Computed values

Crystal, Symmetry, Method, Result
V2CrPt9, "P4/mmm, no. 123", DFT-r2SCAN, absolute local spin moment on V including SOC 1.51 μB; absolute local spin moment on Cr including SOC 3.29 μB; absolute local spin moment on Pt including SOC 0.13 μB; total spin magnetic moment with spin-orbit coupling 5.48 μB per formula unit
Sr2MnTaO6, "C2/m, no. 12", r2SCAN+U, absolute local spin moment on Mn including SOC 3.33 μB
Cs4La3PuO8, "R-3m, no. 166", DFT-r2SCAN, absolute local spin moment on Pu including SOC 4.20 μB; total spin magnetic moment with spin-orbit coupling 4.83 μB per formula unit
K2Np3O8(SeO3)2, "P-1, no. 2", r2SCAN+U, absolute local spin moment on Np including SOC 0.74 μB; total spin magnetic moment with spin-orbit coupling 0.93 μB per formula unit
LiUTiSe4, "Imma, no. 74", DFT-r2SCAN, absolute local spin moment on U including SOC 1.96 μB; absolute local spin moment on Ti including SOC 0.82 μB; total spin magnetic moment with spin-orbit coupling 2.91 μB per formula unit
FrMnP4O12, "P2_1, no. 4", r2SCAN+U, absolute local spin moment on Mn including SOC 3.36 μB; total spin magnetic moment with spin-orbit coupling 4.00 μB per formula unit
CsPuO2, "R-3m, no. 166", DFT-r2SCAN, absolute local spin moment on Pu including SOC 4.20 μB; total spin magnetic moment with spin-orbit coupling 4.85 μB per formula unit
CaIrAsO6, "P-31c, no. 163", DFT-r2SCAN, absolute local spin moment on Ir including SOC 0.76 μB
MnCrNbTe4, "Cm, no. 8", DFT-r2SCAN, absolute local spin moment on Mn including SOC 4.21 μB; absolute local spin moment on Cr including SOC 3.13 μB; absolute local spin moment on Nb including SOC 1.08 μB
UTe2Br2, "C2/m, no. 12", r2SCAN+rVV10, absolute local spin moment on U including SOC 2.00 μB
TlCuPaS3, "Cmcm, no. 63", DFT-r2SCAN, absolute local spin moment on Pa including SOC 0.83 μB
Yb(CO3)(OH), P212121, DFT-r2SCAN, absolute local spin moment on Yb including SOC 0.86 μB; total spin magnetic moment with spin-orbit coupling 0.92 μB per formula unit